amorphous InGaZnO4 with a low mass density of 5.24 g cm⁻³, O atom (bonded to 2 In and 1 Zn; 3.38 Å from the defect) at interstitial H (charge -1; as H on metal; nearest metals Zn at 1.7 Å, Zn at 1.8 Å, Zn at 3.5 Å, Ga at 3.6 Å and In at 3.7 Å)
functional: r2SCAN
remark: such values missed their lab check; a learned potential made the glass; usually not the lowest form at this charge; includes a lasting rearrangement of the glass
quadrupole coupling C_Q of ¹⁷O: 5.40 MHz
field-gradient asymmetry η: 0.38